Simulation summary

Ba3FeRuO8 (R3m) / MS0 (remark: doubtful: it includes the strain energy of another functional's geometry) / enthalpy of formation -2.1 eV per atom
HgSe (P3_221), +2.4% uniaxial strain along [1-100], other dimensions held / PBEsol (remark: doubtful: two programs disagree under PBEsol) / reciprocal of the direction-averaged inverse hole effective mass 2.292 m_0; vs lab value: unstrained HgSe (zinc blende, F-43m): hole mass = 0.78 m_e
K2NaLiPbO4 (Cm) / r2SCAN / calculated E_gap 1.7 eV
BaSiF (R-3m) / PET-MAD-S 1.6 (machine-learned potential) / bulk modulus B0 54 GPa
Ga2SSe2 (Cc) / HSE06 (remark: doubtful: it includes the strain energy of another functional's geometry) / enthalpy of formation -0.7 eV per atom
In2Al5As4Sb3 (R3m) / vdW-DF2 (remark: doubtful: it includes the strain energy of another functional's geometry) / enthalpy of formation -0.3 eV per atom
HfZrTiSnS8 (P2/m) / rev-vdW-DF2 / power reflection coefficient at 589 nm 42.19 % / n at 589 nm 3.345 / extinction coefficient at 589 nm 2.065 / n at 193 nm 1.969 / extinction coefficient at 193 nm 2.272
CuSn2Te3 (Immm), +3.6% uniaxial strain along [100] / PET-OMAD-S (machine-learned potential) / cell volume per atom 27 A^3/atom